Compound & Functional & C–Br distance in the transition state, breaking bond [Å] & Magnitude of the imaginary vibrational wavenumber at the saddle point, slab kept rigid [cm⁻¹] & net atomic Bader charges summed over the adsorbate in the transition state [e] & ΔZPE‡ (forward) [eV] \\
\hline
loss of one Br atom from adsorbed CH3Br to the surface, forming CH3* and Br*, on Si-terminated WSi2(112) in the tetragonal phase & rev-vdW-DF2 & 2.38 & 319 & -0.22 & -0.05 \\